Computed values

Sc2ZrCu in P4/mmm; r²SCAN; bandwidth of hyperbolic dispersion: 0.00 eV; avg. Im ε<sub>inter</sub> for λ from 800 to 2500 nm: 36
YNiIn<sub>2</sub> in Cmcm; r²SCAN; bandwidth of hyperbolic dispersion: 0.00 eV; avg. Im ε<sub>inter</sub> for λ from 800 to 2500 nm: 28
Ca2Ni2Si in C2/c; r²SCAN; bandwidth of hyperbolic dispersion: 0.18 eV; avg. Im ε<sub>inter</sub> for λ from 800 to 2500 nm: 25
LaAg2Zn4 in I4/mmm; r²SCAN; bandwidth of hyperbolic dispersion: 0.00 eV; avg. Im ε<sub>inter</sub> for λ from 800 to 2500 nm: 34